Calculations on diffusion of the pair of substitutional Ni and a vacancy on Ti sites in bulk C54 TiSi2 with DFT-PBEsol (remark: not checked against measurements) yield a migration barrier Em of 4.05 eV.

Calculations on vacancy-mediated migration of Na in Nb1 Si2 [P6222, No. 180] (on Si's site, paired with a vacancy of Si) with DFT-r2SCAN (remark: not checked against measurements; activation energies built on it missed their lab check) yield an Em along [001] of 1.53 eV, an upper bound on the migration barrier for three-dimensional diffusion of 1.71 eV and a maximum saddle-point energy of the dopant-moving jumps, with the lowest dopant–vacancy pair as zero of 0.08 eV.

With PBEsol on r²SCAN geometries, we obtain for vacancy-mediated migration of Zn in Al1 Rh1 [Pm-3m, No. 221] (on Rh's site, paired with a vacancy of Rh) (remark: not checked against measurements; an upper bound; activation energies built on it missed their lab check) a 3D migration barrier of 3.51 eV and a maximum saddle-point energy of the dopant-moving jumps, with the lowest dopant–vacancy pair as zero of 1.22 eV.

With DFT-r2SCAN, we obtain for vacancy-mediated migration of Mn in Re [P63/mmc, No. 194] (on Re's site, paired with a vacancy of Re) (remark: not checked against measurements) a 3D migration barrier of 1.66 eV, a maximum saddle-point energy of the dopant-moving jumps, with the lowest dopant–vacancy pair as zero of 1.17 eV and an Eb(solute–vacancy), with Eb > 0 for attraction of 0.12 eV.

With PBEsol on r²SCAN geometries, we obtain for Re(i) diffusion in Ni3 Si1 [Pm-3m, No. 221] (remark: not checked against measurements) an Em in the (001) plane of 1.29 eV, a 3D migration barrier of 1.44 eV and a dissolution energy of Re at the rate-limiting saddle point (reference: bulk rhenium) of 6.41 eV.

Calculations on diffusion of the pair of substitutional Co and a vacancy on Ni sites along the Σ5 (310)[001] symmetric tilt grain boundary in CsCl-type NiAl with DFT-r2SCAN (remark: not checked against measurements; a lower path may exist) yield an activation energy for migration along [001] of 1.46 eV, an activation energy for migration along [1-30] of 3.24 eV, a minimum migration barrier over directions, relative to the bulk value of -1.74 eV and a migration barrier in the easiest direction minus the bulk's, plus the segregation energy of -1.78 eV.

With DFT-r2SCAN, we obtain for Be(i) diffusion in B2 Ti1 [P6/mmm, No. 191] (remark: not checked against measurements) an Em in the (001) plane of 0.57 eV, a 3D migration barrier of 1.36 eV, an energy cost of the true interstitial over the most stable form, where it replaces a host atom on its site of 0.22 eV and a direct interstitial hopping barrier (no intermediate substitutional configuration) of 0.35 eV.

Calculations on vacancy-mediated Au diffusion on the Al sublattice in Al (path: the lowest for long-range travel) with DFT-r2SCAN yield a diffusion barrier of 0.70 eV.

With RPBE, we obtain for diffusion of the pair of substitutional C and a vacancy on Si sites along the coincidence interface of C54 TiSi2(001) with Si-terminated 3C-SiC(111) (matched at 3:7 surface cells, rotated by 10.7°, SiC strained by 1.6% and 1%, with a the shortest axis and c the longest) (remark: the same calculation in r2SCAN missed its lab check; an idealized interface) an activation energy for migration along [110] of 2.05 eV, an in-plane diffusion barrier normal to [110] of 2.05 eV, a minimum migration barrier over directions, relative to the bulk value of 0.94 eV and a migration barrier in the easiest direction minus the bulk's, plus the segregation energy of -2.01 eV.

Calculations on Mn(i) diffusion in C1 Mo2 [Pbcn, No. 60] (axes a < c < b) with DFT-r2SCAN (remark: not checked against measurements; a lower path may be missing) yield an Em along [001] of 0.91 eV, a 3D migration barrier of 0.96 eV and a dissolution energy of Mn at the rate-limiting saddle point (reference: bulk manganese) of 5.01 eV.

Calculations on diffusion of the pair of substitutional Zr and a vacancy on Al sites along the Σ5 (310)[001] symmetric tilt grain boundary in CsCl-type IrAl with RPBE (remark: not checked against measurements; a path might leave an antisite behind) yield an activation energy for migration along [1-30] of 5.24 eV, a minimum migration barrier over directions, relative to the bulk value of 0.00 eV and a migration barrier in the easiest direction minus the bulk's, plus the segregation energy of -1.86 eV.

Calculations on Ge migration by the vacancy mechanism in VN [P-6m2] (on N's site, paired with a vacancy of N) with RPBE on r²SCAN geometries (remark: not checked against measurements; a structure wasn't relaxed in its final electronic state; activation energies built on it missed their lab check) yield an Em in the (001) plane of 3.42 eV, an upper bound on the migration barrier for three-dimensional diffusion of 4.22 eV and a maximum saddle-point energy of the dopant-moving jumps, with the lowest dopant–vacancy pair as zero of 2.23 eV.

With DFT-PBEsol, we obtain for diffusion of the interstitial N along the coincidence interface of tetragonal MoSi2(110) with Ti(0001) (matched at 4:9 surface cells, rotated by 0.1°, Ti strained by 2.8% and 2.5%) (remark: the same calculation in r2SCAN missed its lab check; an idealized interface; the defect probably lies lower away from the interface) an activation energy for migration along [-111] of 1.25 eV, an in-plane diffusion barrier normal to [-111] of 1.25 eV, a minimum migration barrier over directions, relative to the bulk value of 0.31 eV and a migration barrier in the easiest direction minus the bulk's, plus the segregation energy of -5.14 eV.

With RPBE on r²SCAN geometries, we obtain for Sb(i) diffusion in N1 Nb2 [P-31m, No. 162] (remark: not checked against measurements; a lower, disordered structure isn't counted) an Em in the (001) plane of 0.81 eV, a 3D migration barrier of 1.91 eV, a dissolution energy of Sb at the rate-limiting saddle point (reference: bulk antimony) of 8.71 eV, an energy cost of the true interstitial over the most stable form, where it replaces a host atom on its site of 0.31 eV and a direct interstitial hopping barrier (no intermediate substitutional configuration) of 0.51 eV.

Calculations on diffusion of the Si self-interstitial along the coincidence interface of C54 TiSi2(001) with N-terminated TiN(111) (matched at 7:19 surface cells, rotated by 4.2°, TiN strained by -3.1% and -3.6%, with a the shortest axis and c the longest) with DFT-r2SCAN (remark: this method missed its lab check; an idealized interface) yield an activation energy for migration along [110] of 1.18 eV, an in-plane diffusion barrier normal to [110] of 1.18 eV, a minimum migration barrier over directions, relative to the bulk value of 1.12 eV and a migration barrier in the easiest direction minus the bulk's, plus the segregation energy of -0.90 eV.

Calculations on Ru(i) diffusion in N1 Ta1 [P-62m, No. 189] with optB86b-vdW on r²SCAN geometries (remark: not checked against measurements) yield an Em along [001] of 2.20 eV and a 3D migration barrier of 2.71 eV.

Calculations on Pd migration by the vacancy mechanism in Ni2Si [Pnma] (on Ni's site, paired with a vacancy of Ni, axes b < a < c) with RPBE on r²SCAN geometries (remark: not checked against measurements; activation energies built on it missed their lab check) yield an Em along [010] of 1.23 eV, an upper bound on Em for in-plane migration in (100) of 1.31 eV, an upper bound on the migration barrier for three-dimensional diffusion of 1.44 eV and a maximum saddle-point energy of the dopant-moving jumps, with the lowest dopant–vacancy pair as zero of 0.76 eV.

With HSE06 on r²SCAN geometries, we obtain for W(i) diffusion in N3 Ta4 [I4/mmm, No. 139] (vacancy-ordered rock-salt structure) (remark: not checked against measurements; a hybrid on so coarse a k-mesh is unreliable in a metal) an Em in the (001) plane of 2.58 eV.

Calculations on vacancy-mediated migration of In in N1 Nb1 [P-6m2, No. 187] (on N's site, paired with a vacancy of N) with RPBE on r²SCAN geometries (remark: not checked against measurements; activation energies built on it missed their lab check) yield an Em in the (001) plane of 2.99 eV, an upper bound on the migration barrier for three-dimensional diffusion of 3.97 eV and a maximum saddle-point energy of the dopant-moving jumps, with the lowest dopant–vacancy pair as zero of 1.86 eV.

With RPBE on r²SCAN geometries, we obtain for Ga migration by the interstitial mechanism in W2C [P-31m] (remark: not checked against measurements) an Em in the (001) plane of 1.19 eV, a 3D migration barrier of 2.32 eV and a dissolution energy of Ga at the rate-limiting saddle point (reference: bulk gallium) of 5.99 eV.

Calculations on Cr(i) diffusion in Al1 C1 V2 [P63/mmc, No. 194] with PBEsol on r²SCAN geometries (remark: not checked against measurements) yield an Em in the (001) plane of 0.46 eV, an upper bound on the migration barrier for three-dimensional diffusion of 4.35 eV and a dissolution energy of Cr at the rate-limiting saddle point (reference: bulk chromium) of 4.52 eV.

With DFT-r2SCAN, we obtain for Nb(i) diffusion in Pd2 Si1 [P-62m, No. 189] (remark: not checked against measurements; a lower, disordered structure isn't counted) an Em along [001] of 2.28 eV, a 3D migration barrier of 3.29 eV and a dissolution energy of Nb at the rate-limiting saddle point (reference: bulk niobium) of 3.62 eV.

Calculations on diffusion of the interstitial Cu along the Σ7 (321)[-111] symmetric tilt grain boundary in rock-salt TiN with DFT-PBEsol (remark: not checked against measurements; a path might leave an antisite behind; may depend on the cell's width) yield an activation energy for migration along [1-45] of 4.63 eV, a minimum migration barrier over directions, relative to the bulk value of 1.52 eV and a migration barrier in the easiest direction minus the bulk's, plus the segregation energy of -4.48 eV.

Calculations on Rh migration by the interstitial mechanism in Ti2AlN [P63/mmc] with optB86b-vdW on r²SCAN geometries (remark: not checked against measurements) yield an Em in the (001) plane of 0.25 eV, an upper bound on the migration barrier for three-dimensional diffusion of 8.11 eV and a dissolution energy of Rh at the rate-limiting saddle point (reference: bulk rhodium) of 1.06 eV.